Simulation summary

A neutral selenium vacancy defect (site 2 of 6) in beta-KP₂BiSe₆ (40-atom cell, μ_i = μ_i(pure element)) was studied in PBEsol, where its energy of formation equals 0.61 eV. Within LDA, a neutral arsenic-on-bismuth antisite in SrBiAs (Cmcm) (30-atom cell, μ_i = μ_i(pure element)) (remark: doubtful: it includes the strain energy of another functional's geometry) is found to have an energy of formation of 0.17 eV. The neutral nitrogen interstitial in Sc₂Ag₃ (I4/mmm) (25-site supercell, μ_Sc at the Sc-rich limit) was studied in PET-OMAD-S (machine-learned potential), where its energy of formation equals -1.90 eV. Within MACE-MPA-0 (machine-learned potential), a neutral Al vacancy (site 2 of 2) in BaAl4O7 (C2/c) (48-atom cell, from the pure elements) is found to have an energy of formation of 11.72 eV.